Simulation summary

Task: estimate the DFT-HSE06 result for TiZnMg₂ in P4/mmm.
Answer: calculated bandgap 0.00 eV

Q: What does DFT-PBEsol give for ordered Cd₀.₅Hg₀.₅Te in P3m1 (2:2 superlattice)?
A: The compression modulus is 41 GPa.

Task: estimate the DFT-r2SCAN result for Sc₂IrNi in Fm-3m.
Answer: V/N 16.2 Å^3/atom

Task: estimate the DFT-HSE06 result for Cu3Au-type TiZn₃ (remark: doubtful: it includes the strain energy of another functional's geometry).
Answer: ΔEf -0.15 eV/atom

Task: estimate the DFT-r2SCAN result for MoWBC₂ in Pmm2 (2:2 superlattice).
Answer: V/N 9.3 Å^3/atom

Q: What does DFT-PBEsol give for Fe₂CuCo₂NiCdGa in P-4m2 (2:2 superlattice)?
A: The density ρ is 9.162 g cm⁻³, the mean NN distance is 2.485 Å, the lattice parameter a is 3.791 Å, the c-axis length is 13.47 Å, the average nearest-neighbor distance around Ga (CN = 12) is 2.541 Å and the average nearest-neighbor distance around Cd (CN = 12) is 2.630 Å.

Task: estimate the DFT-r2SCAN result for antiperovskite Lu₃AlC.
Answer: V/N 21.1 Å^3/atom

Q: What does MACE-MPA-0 (machine-learned potential) give for NiPdB in P4/nbm (2 + 2 superlattice)?
A: The ΔEf is -0.15 eV/atom.

Q: What does DFT-PBEsol give for FeCoC in P21212 (2 + 2 superlattice)?
A: The density ρ is 7.875 g cm⁻³, the mean NN distance is 1.881 Å, the lattice parameter a is 4.298 Å, the b lattice parameter is 4.436 Å, the c-axis length is 5.610 Å and the average nearest-neighbor distance around Co (CN = 3) is 1.880 Å.

Task: estimate the PET-OMat-S (machine-learned potential) result for BaAgSb in P6₃/mmc.
Answer: compression modulus 37 GPa

Task: estimate the GAM result for Ti₂CuAl₂ in I4mm.
Answer: ΔEf -0.32 eV/atom

Q: What does r²SCAN+D3(BJ) give for a 2D sheet of ordered In₀.₅Ga₀.₅Se (parallel-stacked bilayer, Se on top of Ga) (remark: doubtful)?
A: The VBM depth below vacuum is 5.59 eV.